Computed values

## CH2OH adsorbed on Rh(111) precovered with hexafluoroacetylacetonate at 1.3 per nm², 1.57 nm² cell, hfac: hexafluoroacetylacetonate
rev-vdW-DF2 results
shortest adsorbate-to-substrate C–Rh bond distance: 2.08 Å
shortest adsorbate-to-substrate O–Rh bond distance: 2.20 Å
intra-adsorbate C–H bond length: 1.10 Å
intra-adsorbate C–O bond length: 1.44 Å
intra-adsorbate O–H bond length: 1.00 Å